First-principles data

formula  symmetry  theory  remark  net spin moment [Bohr magnetons per atom]
KHSO4  P212121  r²SCAN+rVV10  -  0.00
Nb2KRbO6  No. 8  r²SCANh  -  0.00
Ni3Zr2Si4  No. 64  r2SCAN meta-GGA  -  0.00
U2CeO7  No. 44  r²SCAN+U  -  0.00
Au2CaKP2  No. 164  r2SCAN meta-GGA  -  0.00
Cs2CuPdCl5  P4/mmm  r²SCAN+rVV10  -  0.00
MnSnO4  P21212  r²SCAN+U  -  0.00
SnAs2Te4  No. 160  r²SCAN+rVV10  -  0.00
VRuO2F6  No. 7  r²SCAN+U  -  0.00
Rb3Cl2  No. 166  optB86b-vdW  -  0.00
Bi2MnK2  No. 72  r2SCAN meta-GGA  -  0.60
SbSF  No. 26  r²SCAN+D4  -  0.00
YCoGa4  Pmma  r2SCAN meta-GGA  -  0.00
Ho2Ba3O6  No. 167  HSE06 hybrid DFT  4f moments left out  0.00
Fe4ZrHf  No. 216  GGA-PBE  -  1.04
Cs3TiF7  P4/mbm  r2SCAN meta-GGA  -  0.00
K4SeS2  R-3m  r2SCAN meta-GGA  -  0.00
LiPd3  Fm-3m  GGA-PBE  -  0.00
FeVO4  Cmcm  GGA-PBE  -  0.00
Mn4LaB4  No. 86  GGA-PBE  -  0.52
VAl2BeO6  No. 62  r²SCAN+U  the magnetic order is undecided  0.10
Al2K3F9  No. 160  r2SCAN meta-GGA  -  0.00
Ta2NbI7  I4/mmm  r²SCAN+rVV10  -  0.00
FeLiRb2F6  No. 164  r²SCAN+U  -  0.00
Al2CdLi2Te5  No. 8  HSEsol  -  0.00
Ti2ON2  No. 73  r²SCANh  -  0.00
Cs2K3NaP2  P-6m2  r2SCAN meta-GGA  -  0.00
Cs2NaCoCl6  Fm-3m  GGA-PBE  -  0.00
MgBe3Si4N8  P21  r2SCAN meta-GGA  -  0.00
NiFeW2B2  No. 31  r2SCAN meta-GGA  -  0.00
Pt2WTa4Sc  No. 115  GGA-PBE  -  0.00
Ba2GaSi3  Pmm2  r2SCAN meta-GGA  -  0.00